EAM (force field) run on TiNi5Cu2 in I4/mmm, +0.8% biaxial strain in the (001) plane finished: cell volume per atom = 12 Å³ per atom
MACE-MPA-0 (machine-learned potential) run on MnRhAu in P4/nmm (remark: without LO-TO splitting) finished: top zone-centre optical mode = 215 1/cm
PET-OMAD-S (machine-learned potential) run on Zn2Pb2SbPAs2 in P1 finished: cell volume per atom = 27 Å³ per atom
HSE06 run on CdHfPd2 in Fm-3m finished: cell volume per atom = 17 Å³ per atom
mBEEF run on W2C in P-31m, +2% biaxial strain in the (11-20) plane finished: R at 589 nm = 52.52 %, real part of the complex refractive index at 589 nm = 3.433, 589 nm extinction coefficient = 3.044, real part of the complex refractive index at 193 nm = 2.239, 193 nm extinction coefficient = 2.224
PBEsol run on GeSnTe2 in P4/mmm, +4.5% shear strain between [001] and [110] finished: R at 589 nm = 75.08 %, real part of the complex refractive index at 589 nm = 3.247, 589 nm extinction coefficient = 5.838, real part of the complex refractive index at 193 nm = 1.502, 193 nm extinction coefficient = 2.188
AM05 run on Co2B in I4/mcm, at 7.5 GPa finished: net magnetization = 0.6 Bohr magnetons per atom; vs lab value: Co2B (I4/mcm) at ambient pressure: saturation moment per atom 0.507 μB (printed per 3d atom)
AK13 run on BaSrScSbO6 in R3 (remark: doubtful) finished: hole effective mass (harmonic mean over directions) = 1.695 m₀